First-principles data

HfZrO4 in No. 7, C atom occupying an O lattice site neighboring a Sc atom occupying a Hf lattice site, polar orthorhombic phase, Hf and Zr in alternate (001) planes, charge 0, spin 1/2, on the O site with 2 Hf and 1 Zr at a mean 2.11 Å, about C1 symmetry, nucleus: Zr with 6 O at 2.04 to 2.34 Å and 1 C at 2.36 Å, 2.36 Å from the atom with the most spin
functional: HSE
remark: this charge is never the stable one
⁹¹Zr quadrupole coupling constant C_Q: -39.7 MHz
EFG asymmetry parameter η: 0.84
spin density integrated over the atom's Voronoi cell: 0.070 electrons
spin-up minus spin-down s occupation in the atom's PAW sphere: 0.015 electrons
local p-channel spin population (PAW-sphere projection): 0.005 electrons
N_d↑ − N_d↓ in the atom's PAW sphere: 0.042 electrons

monoclinic ZrO2, Ta atom occupying a Zr lattice site neighboring an Y atom occupying a Zr lattice site, charge -1, spin 1/2, about C1 symmetry, nucleus: Zr with 7 O at 2.01 to 2.31 Å, 3.93 Å from the atom with the most spin
functional: r2SCAN on HSE06 geometries
remark: not checked against measurements
⁹¹Zr quadrupole coupling constant C_Q: -28.3 MHz